DFT results

Calculations on VW2CN2 (space group Amm2) with PBEsol+DMFT yield a largest paramagnetic-state d-shell local moment at long times of 0.100 Bohr magnetons, an instantaneous d-shell moment (maximum over sites) of 1.713 Bohr magnetons and a quasiparticle mass enhancement of 1.070.